Computed values

RPBE + defect scattering theory predicts that W on Si's site in CoSi2 (Fm-3m) (remark: not checked against measurements) has a residual resistivity in the dilute limit of 12.5 μΩ cm per at.%.
r2SCAN+rVV10 gives the reaction N-H* + HfCl4 → N-HfCl3* + HCl at a full inhibitor layer of 1,2,4-triazole (bound by triazole + NH2* → C2H2N3* + NH3; 3.4 per nm²), less one molecule per cell, on amorphous Si3N4, surface groups: 4.3 NH2/nm² + 4.3 NH/nm² (A = 1.16 nm² per cell) (remark: an unconfirmed saddle; one patch of a glass that a learned potential made; the slab has a lower form) a Bader charge of the reacting H atom at the transition state of 0.33 e, a Bader charge of the reacting Hf atom at the transition state of 2.48 e and a Bader charge of the reacting Cl atom at the transition state of -0.34 e.
r2SCAN-D4//ωB97X-D3(BJ) gives gaseous LuI2 (name: lutetium diiodide) (remark: not checked against measurements) a vertical ionization energy of 6.87 eV, an adiabatic ionization energy of 6.74 eV and an adiabatic electron affinity of 1.66 eV.
ωB97M-V//ωB97X-D3(BJ) gives the gas-phase ion-pair formation e⁻ + BBr3(OMe2) → BBr3⁻ + Me2O⁺ + e⁻ (remark: not checked against measurements) a thermochemical threshold energy at 0 K of 9.55 eV.
PBEsol + transition-state theory with r2SCAN vibrations predicts that V_PtV_Si in diplatinum silicide (I4/mmm) (remark: the same calculation in r2SCAN missed its lab check on diffusion in compounds) has a log10 of the defect's own diffusion coefficient in cm²/s at 300 °C (in the basal plane) of -11.2.
r2SCAN + T-matrix and Boltzmann transport predicts that a vacancy on the O sublattice of indium gallium zinc oxide (R3m) (1×10²⁰ cm⁻³ neutral defects on Ga1In3-coordinated oxygen sites of the ordered structure) (remark: this method missed its lab check; the real, disordered material conducts heat much less well; a lower structure may have been missed; this charge state may not be the stable one) has a lattice thermal conductivity at 300 K (perpendicular to c) of 19.4 W/(m K) and a lattice thermal conductivity at 300 K (along c) of 14.9 W/(m K).
r2SCAN+rVV10 gives polar orthorhombic (Pca21) ZrO2 with La on 6.25% of the cation sites and compensating vacancies on 1.56% of the O sites ((001) film at -3% biaxial strain, one quasi-random Zr30La2O63 cell, single domain, axis 1 the long one and 3 along the polarization as counted from fluorite) (remark: not checked against measurements; functionals disagree widely) a piezoelectric constant d33,f of a clamped film (along its normal) of -1.44 pm/V.
B2GP-PLYP-D3(BJ)//ωB97X-D3(BJ) gives the gas-phase dissociative ionization e⁻ + Me2CO → CH3CO⁺ + CH3 + 2 e⁻ (parent molecule: acetone) (remark: this method's mean absolute error is over its lab check's limit) a thermochemical threshold energy at 0 K of 10.39 eV.
HSE06 predicts that a lone Se adatom on free-standing phosphorene-like (puckered) monolayer GeSe (remark: not checked against measurements) has a binding energy of the free neutral atom to the sheet (positive if bound) of 2.17 eV.
harmonic transition-state theory on RPBE//rev-vdW-DF2 predicts that the elementary step SiCl3OCH(CH2N(CH3)2)(CH3)* → SiCl2OCH(CH2N(CH3)2)(CH3)* + Cl* on the nickel-terminated (100) surface of δ-Ni2Si (lattice parameters b < a < c) (remark: it probably has a faster way to split; DFT didn't follow the whole path) has a log10 of the forward rate constant in s⁻¹ (200 °C) of 6.0, a log10 of the forward rate constant in s⁻¹ (300 °C) of 7.1, a log10 of the forward rate constant in s⁻¹ (400 °C) of 7.8, a log10 of the backward rate constant in s⁻¹ (300 °C, per site at unit coverages) of -2.2 and a log10 of the reaction probability per collision from the gas (300 °C) of -12.5.
PBE0-D3(BJ) on r2SCAN+rVV10 geometries gives the reaction Si-H + H2S → Si-SH + H2 of one molecule with one Si-H bond in hydrogenated amorphous silicon nitride (SiN:H) with 20% H (modelled as Si44N62H26) (mean over 3 typical bonds) (remark: the same calculation in r2SCAN+rVV10 missed its lab check on reaction energies; the glass is a bond-switching model) a reaction energy (from the free gas and the empty glass, with the by-product removed to the gas, negative if favourable) of -0.20 eV.
ωB97M-V//ωB97X-D3(BJ) predicts that gaseous MoBr2 (name: molybdenum dibromide) has a Mo 4d share of the extra electron's orbital in the relaxed anion of 75 %, a Br 4p share of the extra electron's orbital in the relaxed anion of 23 % and a root-mean-square radius of the extra electron's orbital in the relaxed anion of 1.7 Å.